DFT results

| compound | method | result |
|---|---|---|
| hexagonal La(0001)/CaB2O4(001) interface | r²SCAN+rVV10 | shortest distance across the interface 2.51 Å; interface dipole (ID) 1.56 eV |
| GeSb2Te4(0001)/Sb2Te2Se(0001) interface | r²SCAN+rVV10 | interfacial work of separation 0.33 J/m²; shortest distance across the interface 3.93 Å; interface dipole (ID) 0.00 eV |